{"formula": "alpha-aluminum oxide", "case": "Ni-for-Al substitution, charge -2, spin 1/2, about C1 symmetry, nucleus: O with 3 Al at 1.79 to 1.90 Å and 1 Ni at 2.24 Å, 2.24 Å from the atom with the most spin", "xc": "r2SCAN on HSE06 geometries", "quadrupole coupling eQVzz/h of ¹⁷O [MHz]": 2.28, "net spin on the atom (in its Voronoi cell) [electrons]": 0.027}
{"formula": "aqueous HF2⁻ attack on the Si-H bond of Si(SiH3)(OH)2-H, a cluster model of silicon, in the presence of NH4⁺", "case": "3 further explicit waters, etchant at 1 mol/L, its parts already together, associative path", "xc": "ωB97M-V/SMD//B3LYP-D4", "remark": "this method missed its lab check; the change with temperature is unreliable", "Gibbs energy barrier at 80 °C (largest rise from the reactants or any minimum reached first) [kJ/mol]": 76.6, "log10 of the Eyring rate per bond in s⁻¹ (80 °C, 1 mol/L of preassociated etchant)": 1.5}
{"formula": "N diffusion along the Σ5 (001) twist grain boundary in bcc Mo", "xc": "r2SCAN", "remark": "this method missed its lab check", "energy of the substitutional N above the most stable state of N there [eV]": 1.77, "energy of the interstitial N above the most stable state of N there [eV]": 0.00}
{"formula": "the aqueous equilibrium [Ti(H2O)6]³⁺ + C2H3O2⁻ ⇌ [Ti(C2H3O2)(H2O)5]²⁺ + H2O", "case": "ligand, in any protonation state: acetate", "xc": "ωB97M-V/SMD//B3LYP-D4 with no outer waters", "remark": "this method missed its lab check; the method's mean absolute error on like measurements is 9.3 log units", "log10 of the binding constant at 25 °C": 14.6, "standard Gibbs energy of reaction at 25 °C [kJ/mol]": -83.4}
{"formula": "BH3 adsorbed on Rh(111) with an F precoverage of 11.9 nm⁻²", "case": "1.01 nm² cell", "xc": "RPBE//rev-vdW-DF2", "remark": "the same calculation in rev-vdW-DF2 missed its lab check on clean surfaces", "adsorption energy (negative if bound) [eV]": -0.10, "change in adsorption energy from the clean surface (positive if weaker) [eV]": 1.94}
{"formula": "amorphous indium gallium zinc oxide with an atomic ratio of In:Ga:Zn = 1:4:1", "case": "Ga atom (bonded to 4 O; 3.90 Å from the defect) at an O vacancy (charge 0; the missing O was bonded to 3 Ga; nearest metals Ga at 1.4 Å, Ga at 1.7 Å, Ga at 2.0 Å, Ga at 3.3 Å and Ga at 3.7 Å)", "xc": "r2SCAN", "remark": "not checked against measurements; a learned potential made the glass; includes a lasting rearrangement of the glass; with the core hole its sign may differ", "initial-state Ga 1s binding-energy shift (relative to its element's mean in the defect-free film) [eV]": 0.29, "initial-state Ga 1s binding-energy shift (relative to the same atom without the defect) [eV]": 0.60}
{"formula": "Al(N(CH3)2)2(acac) adsorbed on Al/Cu-terminated θ-CuAl2(101)", "case": "acac: acetylacetonate", "xc": "optB88-vdW//rev-vdW-DF2", "remark": "the same calculation in rev-vdW-DF2 missed its lab check on binding energies", "harmonic free energy of adsorption at 10 Pa (200 °C) [eV]": -0.62, "harmonic free energy of adsorption at 10 Pa (300 °C) [eV]": -0.29, "harmonic free energy of adsorption at 10 Pa (400 °C) [eV]": 0.03}
{"formula": "β-gallium(III) oxide", "sg": "C2/m", "case": "Sr-for-Ga substitution, charge 0, spin 1/2, on the Ga site with 6 O at a mean 2.00 Å, about C1 symmetry, nucleus: Ga with 6 O at 1.93 to 2.09 Å, 2.09 Å from the atom with the most spin", "xc": "r2SCAN on HSE06 geometries", "remark": "a lower, rearranged state exists; the sign means little, as η is near 1", "quadrupole coupling eQVzz/h of ⁶⁹Ga [MHz]": -14.0}
{"formula": "slab model of the tetragonal Hf0.5Zr0.5O2 (110) surface (P42/nmc, free-standing, 6 cation layers)", "case": "indexed on a 3.6 × 3.6 × 5.2 Å cell, Hf and Zr in alternate planes, with 1 × (O replaced by 2 F) on each face per 26 Å² cell", "xc": "r2SCAN+rVV10", "remark": "not checked against measurements; it may have no barrier to the lower form; only metastable", "energy above the lowest structure found for this film [meV per cation]": 174}
{"formula": "clean Co(0001)", "case": "surface Co atom (bonded to 9 Co, and to C and Al of the adsorbate; 0.1 Å above the adsorbate-free surface's top heavy atom) beside the adsorbed product of the step AlMe* → Al* + Me* (earlier: AlMe3 monomer dissociates at its bond to Me, then the fragment gives Me to the face), coverage 1.19 per nm²", "xc": "RPBE ΔSCF on r2SCAN+rVV10 geometries", "remark": "its lab check passed, but had no case like this; its calibration, in a metal, may not carry over; the product may have lower forms; about the mean of a spin-split line", "core-level Co 2p3/2 binding energy (from the Fermi level, calibrated to one measured line) [eV]": 778.10}
{"formula": "fluorinated (-111) face of monoclinic-phase HfO2 carrying 18.3 fluorine atoms per square nanometer", "case": "surface F atom (bonded to Hf, and to Al of the adsorbate; 0.4 Å below the adsorbate-free surface's top heavy atom) beside reacted AlHMe2 (split into CH3Al (on F) and CH4 (with no bond to the surface)), coverage 0.76 per nm²", "xc": "r2SCAN on r2SCAN+rVV10 geometries", "remark": "the surface is metastable, as it has a lower form; other products may be lower", "Bader charge of F (ground state) [e]": -0.84}
{"formula": "cubic silicon (Si)", "sg": "Fd-3m", "case": "copper replacing silicon at the Frank partial dislocation bordering an inserted extra plane, Burgers vector 1/3⟨111⟩, line along ⟨110⟩, fault plane (111), core structure: 5/7 ring, with every atom fourfold, one defect per 15.4 Å of line", "xc": "r2SCAN", "remark": "this method missed its lab check", "binding energy to the dislocation (positive if they attract, Fermi level 0.16 eV above the valence band) [eV]": 1.97, "binding energy to the dislocation (positive if they attract, Fermi level 0.42 eV above the valence band) [eV]": 2.12}
{"formula": "β-Si3N4(10-10) with NH2 and NH coverages of 4.5 and 4.5 nm⁻²", "case": "etch step (*N)3Si(NH2) + HF(g) + HF(g) → (*N)3SiF + HF(g) + NH3(g) (HF replacing NH2, with a second HF as the proton's relay), 1.32 nm² cell", "xc": "HSE06-D3(BJ)//r2SCAN+rVV10", "remark": "r2SCAN+rVV10 missed its lab check on barriers; a higher saddle may lie on the way; the saddle covers only a later part of the step; the saddle covers only part of the step", "activation barrier (from the adsorbed state) [eV]": 1.14, "transition-state energy (relative to the separated reactants) [eV]": -0.71, "reverse barrier (from the adsorbed products) [eV]": 1.08}
{"formula": "gaseous Rh(CO)(PH3)", "case": "name: carbonyl(phosphine)rhodium", "xc": "binary-encounter-Bethe (BEB) theory on G0W0 levels//ωB97X-D3(BJ)", "remark": "not checked against measurements", "electron-impact ionization rate coefficient (Maxwellian electrons, kT = 2 eV) [m³/s]": 1.2e-15, "electron-impact ionization rate coefficient (Maxwellian electrons, kT = 3 eV) [m³/s]": 6.6e-15, "electron-impact ionization rate coefficient (Maxwellian electrons, kT = 5 eV) [m³/s]": 3.1e-14, "electron-impact ionization rate coefficient (Maxwellian electrons, kT = 10 eV) [m³/s]": 1.3e-13}
{"formula": "amorphous Ga-Zn oxide (Ga:Zn = 2:1)", "case": "O atom (bonded to 3 Ga; 2.78 Å from the defect) at an O vacancy with one H 2.8 Å away (charge -1; as H on metal; the missing O was bonded to 2 Ga and 1 Zn; the metals nearest to the vacant site are Ga at 1.5 Å, Ga at 1.5 Å, Zn at 2.6 Å, Ga at 3.5 Å and Zn at 3.5 Å)", "xc": "r2SCAN", "remark": "such values missed their lab check; a learned potential made the glass; metals trap two of the electrons; the sign means little, as η is near 1", "quadrupole coupling C_Q of ¹⁷O [MHz]": 4.97, "field-gradient asymmetry η": 0.99}
{"formula": "hexagonal boron nitride", "case": "Al–N complex (Al_B–N_B), at the measured lattice, charge +1, spin 1/2, about C1 symmetry, nucleus: N with 1 N at 1.40 Å and 2 B at 1.47 to 1.52 Å, 1.4 Å from the atom with the most spin", "xc": "r2SCAN on HSE06 geometries", "remark": "in a test radical the isotropic part was over 25% off the all-electron value", "isotropic ¹⁴N hyperfine coupling a [MHz]": 2.56, "axial ¹⁴N hyperfine coupling b (A∥ = a + 2b) [MHz]": 5.63}